First-principles data

formula  space group  method  remark  net magnetic moment μ [Bohr magnetons per atom]
Hf2ZrN2  No. 166  r2SCAN meta-GGA  -  0.0
TiS5  No. 63  r2SCAN+D4  -  0.0
KCa5Sb3  P4/nmm  r2SCAN+rVV10  -  0.0
NaCa2ScSb2N6  C2/m  r2SCAN+rVV10  -  0.0
Co4AlSi3  No. 146  r2SCAN meta-GGA  the magnetic order is undecided  0.0
AlNb8B7O32  I-42m  r2SCANh  -  0.0
SrLa2Co2ThO8  P4/mmm  HSE06 hybrid DFT  -  0.0
CoNi4Sb4Te  No. 156  r2SCAN meta-GGA  -  0.0
Y2ZnF8  No. 14  r2SCAN meta-GGA  -  0.0
Hf3Nb4C5  No. 2  r2SCAN meta-GGA  -  0.0
Rb2LaCo4Ge4  No. 139  r2SCAN+rVV10  -  0.0
LiNb2S4  C2/m  r2SCAN+rVV10  the magnetic order is undecided  0.0